Computed values

r2SCAN+rVV10 run on bare Si(100), with buckled dimers (p(2×2)), etch step CH3F(g) → CH3 (on 1 Si) + F (on 1 Si) (CH3F breaking its C-F bond), 1.18 nm² cell (remark: not checked against measurements) finished: adsorption energy of the unreacted molecule (negative = exothermic) = -0.49 eV, reaction energy referenced to the separated reactants = -3.80 eV
HSE06-D3(BJ)//r2SCAN+rVV10 run on α-cristobalite SiO2(101) with 4.9 single silanols per nm², reaction O-SiH(NMe2)2* + H → O-Si(NMe2)2* + H2 (hydrogen abstraction by a radical; following O-H* + SiH(NMe2)3 → O-SiH(NMe2)2* + HNMe2; the grafted Si is bonded to one O of the surface), 1.63 nm² cell (remark: not checked against measurements) finished: precursor-state adsorption energy before reaction (negative = bound) = 0.06 eV, reaction energy ΔE, separated reactants → separated products = -0.40 eV, reaction energy from separated reactants to adsorbed products, before desorption = -0.46 eV, desorption energy of the volatile product = 0.06 eV